Simulation summary

Q: What does DFT-PBEsol give for 8H-zinc monosulfide (+1.6% biaxial strain parallel to (11-20))?
A: The lowest optical-branch frequency at the BZ center (negative for an imaginary mode) is 33.00 cm-1, the mean high-frequency relative permittivity is 6.097 and the long-wavelength index of refraction (isotropic average) is 2.469.
In the lab, unstrained ZnS (F-43m) shows a refractive index of 2.26 (infrared ATR material). In the lab, unstrained ZnS (phase not stated) shows an electronic permittivity of 5.07 (300 K).